Computed values

Mo2S3Te (space group P3m1) (ε_[11-20] = -1%, uniaxial) was studied in LDA, where its computed direct gap E_g,dir equals 1.077 eV.
GeSi7 (space group Pm) (sheared by +4.5% between the [010] and [100] axes) was studied in GFN1-xTB (tight binding), where its computed direct gap E_g,dir equals 0.360 eV.
Within GW (G₀W₀@PBE), tausonite (TiSrO3) (biaxial ε_∥ = -3%, (111) plane) is found to have a computed direct gap E_g,dir of 3.537 eV. Experimentally, unstrained TiSrO3 (cubic perovskite, Pm-3m) has a smallest direct gap of 3.75 eV.
Al2GaSb3 (space group P3m1) (biaxial ε_∥ = +0.8%, (10-10) plane) was studied in PBEsol, where its computed direct gap E_g,dir equals 0.397 eV.